Formula & Symmetry & Case & Method & Result \\
\hline
In2VO4(AsO4) & Pmc21, no. 26 & - & HSE06 & computed band gap 4.3 eV \\
cubic SrMoO3 & Pm-3m & (211) surface & r²SCAN & WF 3.7 eV \\
AlGeSe & R-3m, no. 166 & - & r2SCAN+rVV10 & D_calc 4.06 g/cc; formation energy ΔEcp relative to the most competing phases 40 meV/atom; atomisation energy per atom 4.05 eV/atom \\
NaBa4SiS4 & I-4, no. 82 & neutral S-site vacancy (V_S) & r²SCAN & change in total supercell magnetisation on introducing a vacancy 0.00 μ_B \\
Ag7CdIn4 & C2/m, no. 12 & - & r²SCAN & V/N 20 Å^3/atom \\
CsBa7Ir12O36(O2) & R3, no. 146 & - & r²SCAN & magnetic moment 0.0 μB per atom \\
ScMgTi2Al3 & P-6m2, no. 187 & - & r²SCAN & D_calc 3.23 g/cc; atomisation energy per atom 3.96 eV/atom; N(EF) 0.649 per eV per atom \\
In4SbTe3 & Pm-3m, no. 221 & - & r2SCAN+rVV10 & formation energy from the elements -0.3 eV/atom \\